Simulation summary

Calculations on FeCo4Mn (P6/mmm) with DFT-PBEsol yield a density ρ of 8.783 g/cm3, a nearest-neighbor distance averaged over all atoms of 2.328 Å, a lattice constant a of 3.986 Å, a lattice parameter c of 4.762 Å and a mean Mn-site bond distance (CN = 14) of 2.561 Å.